Computed values

OFR2 run on La3RuZn2 in P4/mmm, -0.8% biaxial strain in the (001) plane finished: V/N = 24 Å3/atom
HISS run on Al5N3P2 in R3m finished: V/N = 14 Å3/atom
PBEsol run on Zn4SSeTe2 in Pmm2 (remark: without LO-TO splitting) finished: highest Γ-point phonon frequency = 206 1/cm
HISS run on CoSi in Immm finished: N(E) within ~0.2 eV of E_F = 0.154 states/eV per atom, average electron speed at the Fermi level = 6.177 10⁵ m/s
r2SCAN run on TiP (titanium(III) phosphide) in P-6m2 finished: D_calc = 4.134 g/cm3, nearest-neighbor distance averaged over all atoms = 2.525 angstrom, lattice parameter a = 3.369 angstrom, lattice constant c = 3.221 angstrom, ⟨d_NN⟩ (P site, 6-fold coordination) = 2.525 angstrom [measured: TiP (P63/mmc): density 4.08 g/cm³ (crystal or theoretical maximum density)]
PBEsol run on B19 WIr, -1.5% biaxial strain in the (100) plane finished: frequency of the lowest Γ-point optical mode (negative values denote imaginary frequencies) = 98.47 1/cm
HSE06 run on InTe in Fm-3m, +4.5% shear strain between [001] and [110] (remark: without LO-TO splitting) finished: highest Γ-point phonon frequency = 82 1/cm
r2SCAN run on Mg3Pd2Cu in P4/mmm finished: calculated electronic band gap = 0.0 eV